Computed values

EAM (force field) predicts that Fe2Pt3Ni3 [P4mm, no. 99] has a softest optical mode frequency at q = 0 (negative if unstable) of 93.33 cm^-1.
GGA-PBE predicts that δ′-dititanium nitride [I4_1/amd, no. 141] (at 2.5 GPa) has a density of electronic states g(E) within roughly 0.2 eV on either side of the Fermi level of 0.422 states/eV per atom.
GGA-PBEsol predicts that MnFeNi [I4mm, no. 107] (under biaxial strain of +0.75% in the (001) plane) (remark: doubtful: the cells may be in different spin or electronic states, so their differences needn't come from the stated change) has a magnetization M of 0.22 μ_B/atom.
GGA-PBE predicts that Ba2ZrTiO6 [P4/mmm] (-2% biaxial strain in the (110) plane) has an E_strain of 12.33 meV atom⁻¹ and a mean biaxial stress (tension positive) of -6.955 GPa.